Cu(111) (clean) vs. a-SiO$_2$ (4.1 OH nm⁻²), initial uptake of pentakis(dimethylamido)tantalum after the inhibitor (dimethylamino)trimethylsilane (100 Pa; a layer with a one-molecule gap in each cell wherever it stays), precursor pressure of 10 Pa; transition-state theory on r²SCAN+rVV10 (no better than guessing on published processes) (remark: this method missed its lab check on sticking probabilities; first steps on ideal surfaces, not a film's selectivity; one patch of a glass that a learned potential made; the slab has a lower form; this approach missed its lab check on selectivity; uptake on Cu(111) may be too high; uptake on SiO2 may be too high); lg of the substrate-to-substrate uptake rate ratio, Cu(111) divided by SiO$_2$, T = 150 °C 9.2; lg of the substrate-to-substrate uptake rate ratio, Cu(111) divided by SiO$_2$, T = 250 °C 9.0
Hf(NH)Br(a) → HfNBr(a) + H(a) on HfN(100)-Hf/N; rev-vdW-DF2 (remark: this method missed its lab check; the program warned about an electronic state; the barrier may be too low, as DFT didn't follow the whole path); transition-state energy relative to the adsorbed reactant 1.11 eV
molybdenum (space group Im-3m, no. 229), In replacing Mo at the peak of the γ-surface path for a 1/2[1-11] displacement on (110); RPBE on r²SCAN geometries (remark: not checked against measurements); segregation energy at the site closest to the fault plane (negative = bound) -0.637 eV
gaseous TaH2F2, name: difluorodihydridotantalum; ωB97M-V//ωB97X-D3(BJ); cation relaxation energy (E$_{relaxed}$ − E$_{neutral}$ geometry) -0.36 eV
a-InGaZnO$_4$ with interstitial H, net charge -1, hydroxide with Zn–O = 1.91 and 2.40 Å, In–O = 2.11 Å, shortest noncovalent H···O distance 1.64 Å; r2SCAN meta-GGA (remark: a learned potential made the glass; this method's wavenumbers just missed their lab check); ν_O-H (harmonic) 3054 cm^-1; length of the O–H bond 0.998 Å; net atomic charge of H from Bader analysis 0.62 e
bilayer of H-WSTe (S-W-Te from the bottom) on WSe2 midway between AbA BcB and AbA CaC stacking, stacking order: bottom → top, anions: uppercase, in-plane lattices: strained to match; rev-vdW-DF2 (remark: not checked against measurements; sensitive to the choice of valence shells); relative energy with respect to AbA BcB stacking 21.97 meV per unit cell; van der Waals gap (distance between facing atomic planes) 3.175 Å
C adatom on the Ir(111) surface with an initial CH areal density of 3.9 nm⁻², cell cross-section 1.03 nm^2; rev-vdW-DF2; shortest interfacial C–Ir bond, adsorbate C to surface Ir 1.94 Å
tungsten (space group Im-3m, no. 229), niobium at a substitutional site; PBEsol + defect scattering theory (remark: spin-orbit coupling would change it); dilute-limit defect resistivity per at.% 0.319 μΩ cm per at.%
the aqueous reaction CH3C(O)OOH + GeH(GeH3)3 → CH3COOH + Ge(OH)(GeH3)3, undissociated molecules at 1 mol/L in pure water, no explicit solvent; ωB97M-V/C-PCM//B3LYP-D4 (remark: checked against only a few measurements); Gibbs free energy of reaction at 25 °C -341.2 kJ mol⁻¹
*SiFN(CH$_3$)$_2$ → *SiN(CH$_3$)$_2$ + *F on TaSi$_2$(10-12) (Si-terminated); harmonic transition-state theory on RPBE//rev-vdW-DF2; lg(k$_{fwd}$/s⁻¹) at 200 °C 5.4; lg(k$_{fwd}$/s⁻¹) at 300 °C 6.9; lg(k$_{fwd}$/s⁻¹) at 400 °C 8.0; log10 of the backward rate constant in site⁻¹ s⁻¹ at 300 °C and unit coverages 4.5
clean (101) facet of anatase-phase TiO$_2$, ordered monolayer of the thiol C10H5F17S (R-SH → RS* + H*, R = 1H,1H,2H,2H-perfluorodecyl, H* on a surface anion); r²SCAN+rVV10 on rev-vdW-DF2 geometries (remark: not checked against measurements; a small difference, which magnifies errors; at one density or more, protons moved, so the layer isn't quite the equation's product); reaction energy ΔE$_r$ per molecule inserted into the monolayer (from 2.07 to 2.58 molecules/nm², negative if downhill) -1.8 eV; reaction energy ΔE$_r$ per molecule inserted into the monolayer (from 2.58 to 3.45 molecules/nm², negative if downhill) -1.5 eV
ordered Hf$_{0.5}$Zr$_{0.5}$O$_2$ (space group Pc, no. 7), substitutional lanthanum on the zirconium site, polar orthorhombic phase, Hf and Zr in alternate (001) planes, charge 0, spin 1/2, about C1 symmetry, nucleus: O with 1 Hf at 2.08 Å, 1 O at 2.08 Å, 1 Zr at 2.12 Å and 1 La at 2.32 Å, with the most spin; r²SCAN on HSE06 geometries (remark: a lower, rearranged state exists; in a test radical the isotropic part was over 25% off the all-electron value); isotropic hyperfine interaction with the oxygen-17 nucleus -82.7 MHz; ¹⁷O axial hyperfine parameter b with A∥ = a + 2b -81.5 MHz
Ag substituting for Ni at the (110) twin boundary in MnP-type NiSi, one solute atom per 0.68 nm²; RPBE (remark: not checked against measurements; the fracture surfaces are metastable); Rice-Wang change in work of separation per solute atom, solute at its most stable site on either fracture surface (negative if embrittling) -1.45 eV
(0001)-oriented 4H-SiC whose topmost Si atoms each carry one OH, reaction Ru(tmm)(CO)3 → Ru(tmm)(CO)2* + CO (Ru(tmm)(CO)3 = tricarbonyl(trimethylenemethane)ruthenium), in-plane cell area 0.98 nm², pressure of the gas 10 Pa; transition-state theory on rev-vdW-DF2//r²SCAN+rVV10 (remark: this method missed its lab check on sticking probabilities; a higher saddle may lie on the way; on the hexagonally stacked one of this polytype's two terraces); log10 of net reaction events per site per second at 150 °C, disregarding competing reactions -18.3; log10 of net reaction events per site per second at 250 °C, disregarding competing reactions -14.8; log10 of net reaction events per site per second at 350 °C, disregarding competing reactions -12.4; log10 of net reaction events per site per second at 450 °C, disregarding competing reactions -10.6
solid Cu2(C10H21N2)2 (C10H21N2 has SMILES CCC(C)N=C(C)[N-]C(C)CC), molecular solid, space group C2/c, 2 f.u. per primitive cell, ordered approximation to the disordered crystal; r²SCAN+rVV10//rev-vdW-DF2 (remark: the same calculation in rev-vdW-DF2 missed its lab check on differences between like compounds; melting and decomposition are ignored; the crystal's structure is less sure, from a coarse mesh; a very soft mode may overstate the entropy and pressure); log10 of the 25 °C saturation vapor pressure in Pa -6.8; log10 of the 125 °C saturation vapor pressure in Pa -0.5; log10 of the 175 °C saturation vapor pressure in Pa 1.5; log10 of the 225 °C saturation vapor pressure in Pa 3.2; temperature for a sublimation pressure of 1 Torr 465 K
defect complex of Hf_Zn and H near the interface of amorphous HfO$_2$ on amorphous InGaZn$_4$O$_7$, at a depth of 2.1 Å in amorphous InGaZn$_4$O$_7$ from interface 1; HSE06 hybrid DFT (remark: one site in one model); total spin magnetic moment (q = +3) 0.00 Bohr magnetons